DFT results

Cl2 Mg1 (Pa-3, No. 205) by HSE06 hybrid DFT -> calculated energy gap 5.69 eV; vs expt.: Cl2 Mg1 (R-3m): band gap = 9.2 eV
Ba2 Bi1 O6 Sb1 (R-3, No. 148) by HSE06 hybrid DFT -> calculated Eg^dir 4.01 eV
I3 O1 P1 (C2/m, No. 12) by rev-vdW-DF2 -> cell volume per atom 34.8 Å^3/atom
(H3O)Br·H2O (Pmc21, No. 26) by r2SCAN+rVV10 -> calculated Eg^dir 4.86 eV
Br2 F5 Fe2 Rb1 (I4/mmm, No. 139) by r2SCAN+rVV10 -> cell volume per atom 18.1 Å^3/atom
Cl6 Fe1 Mn2 (Pnnm, No. 58) by r2SCAN+U+rVV10 -> calculated density 3.24 g cm⁻³, decomposition energy (negative if stable) 11 meV/atom
ScRu2In (Fm-3m) by r2SCAN meta-GGA -> enthalpy of formation -0.30 eV atom⁻¹
Ba1 O4 W1 (I41/amd, No. 141) by HSE06 hybrid DFT -> enthalpy of formation -2.67 eV atom⁻¹; vs expt.: Ba1 O4 W1 (I41/a): formation enthalpy = -402 kcal/mol (298 K)
Bi1 O4 V1 (Ama2, No. 40) by DFT (PBE) -> calculated density 5.53 g cm⁻³, decomposition energy (negative if stable) 24 meV/atom, cohesion energy 5.36 eV atom⁻¹; vs expt.: Bi1 O4 V1 (pucherite, Pbcn): density = 6.57 g/cm³ (calculated from X-ray cell)
Ir1 Sn1 Zr1 (P-62c, No. 190) by DFT (PBE) -> net magnetic moment μ 0.00 μB per atom
MnTcI2Br4 (C2) by r2SCAN+U -> cell volume per atom 33.9 Å^3/atom
Pb3 Sn1 Te4 (P4/mmm, No. 123) by r2SCAN meta-GGA -> net magnetic moment μ 0.00 μB per atom
Tl5Nb2S4Cl9 (Immm) by DFT (PBE) -> net magnetic moment μ 0.00 μB per atom
Ac1 P1 S4 Th2 (P212121, No. 19) by r2SCAN+rVV10 -> mass fraction released as S in the first step 1.9 %
Br3 La2 N1 (Ibam, No. 72) by r2SCAN+rVV10 -> calculated density 5.42 g cm⁻³, decomposition energy (negative if stable) 20 meV/atom, cohesion energy 5.18 eV atom⁻¹
B2 Ni2 Pa1 (I4/mmm, No. 139) by r2SCAN meta-GGA (remark: the magnetic order is undecided) -> largest site-resolved magnetic moment 0.52 μB, magnetization 0.00 T, magnitude of the spin polarisation P at the Fermi energy 0.0 %, ferromagnetic stabilization energy relative to the lowest competing magnetic order -4 meV per magnetic atom